DFT results

Q: What does PBEsol give for Si: silicon with 1 Al, 1 Si and 1 H added, in charge state +2, structure d1e68b?
A: The energy change from the start is -0.58 eV.